monoclinic ordered Ba$_{1.5}$Sr$_{0.5}$HgBi$_{2}$ [Cm]
functional: MACE-MPA-0 (machine-learned potential)
bulk elastic modulus: 23 GPa

tetragonal SnSi$_{2}$Ge$_{3}$ [I$\bar{4}$m2]
functional: DFT-PBE
volume: 25.0 Å3/atom